First-principles data

| crystal | symmetry | system | method | remark | result |
|---|---|---|---|---|---|
| RuTi | #221 | Cd diffusion via vacancies, substituting for Ru, as a complex with a vacant Ru site | optB86b-vdW on r2SCAN geometries | the same calculation in r2SCAN missed its lab check; an upper bound | extrinsic diffusion activation energy (fixed vacancy concentration) 3.80 eV |
| monoclinic hafnium oxide | - | complex formed by a Ta atom occupying a Hf lattice site and an interstitial H atom, spin state with total moment 1 μB for defect charge -1 and 2 μB for defect charge -2, metastable form of the defect at charge -1 | HISS | the pair isn't bound at some charges | mass-weighted displacement ΔQ between charge states -1 and -2 1.72 amu^½ Å; ΔR<sub>max</sub> between charge states -1 and -2 0.15 Å |